With HSE06 at r2SCAN's lattice, we obtain for B on In's site in zinc-blende InP (F-43m) (charge 0, Td symmetry) an average distance between the defect B and its 4 neighbouring P atoms in a supercell of 64 lattice sites sampled at a single k-point of 2.102 angstrom.